compound, symmetry, case, theory, remark, result
Ga8Sb7P, F-43m, -, HSE06, -, volume per atom 28 A^3/atom
CaRh3Ga2 (10-10), "P6/mmm, No. 191", -, "RPA, on RPBE's structures", -, ΔE_H* (RPA) -0.85 eV
GdO(NO3) (gadolinium oxynitrate), "Cmme, No. 67", -, HSE06, -, "computed smallest direct band-gap energy Eg,dir 4.75 eV"
CaTa11N12, R32, -, r2SCAN, -, volume per atom 11 A^3/atom
Y2O2Te (yttrium oxytelluride), "I4/mmm, No. 139", (001) surface, band alignment in G0W0 (on r²SCAN's bands), -, G0W0 ionization potential of the most stable surface 7.05 eV; E_vac − E_CBM (G_0W_0) 4.80 eV
K2CdSiS4, "C2, No. 5", -, r²SCAN+rVV10, -, computed band gap 3.2 eV
TmAl, "Cmcm, No. 63", neutral point defect v_Al, r²SCAN+rVV10, 4f moments left out, change in total cell magnetization due to one vacancy -0.18 μB
Gd3LuMo6O24, "P1, No. 1", -, r2SCAN, -, volume per atom 14 A^3/atom
LaY3Sb4, Cmmm, -, r²SCAN+rVV10, -, elastic shear modulus 38 GPa; Young's modulus 96 GPa
Cd4Te3S, "P-4m2, No. 115", -, r²SCAN+rVV10, -, {001} Wulff area fraction 2.3 %
TmPaTc2 (110), "Fm-3m, No. 225", -, RPBE, -, E_ads(H) from RPBE -0.81 eV; E_ads(S) from RPBE -2.92 eV; RPBE adsorption energy of H relative to that of S 2.12 eV
Ag2GeTeS2, "Cc, No. 9", -, r²SCAN+rVV10, -, volume per atom 24 A^3/atom
MgHgSn2P4, "I-4, No. 82", point defect Co_i, the study of a defect in DD-RSH-CAM (with r²SCAN+rVV10's lattice and size correction), -, depth of the deepest CTL from the closest band edge (DD-RSH-CAM functional) 0.02 eV
Ag2BeSnS4, I-42m, -, r2SCAN, -, elastic shear modulus 22 GPa; Young's modulus 60 GPa
W3Re (221), "Fm-3m, No. 225", -, PBEsol, -, WF 4.4 eV
ZnMo8O10, "I41md, No. 109", -, r²SCAN+rVV10, -, formation energy -1.7 eV/atom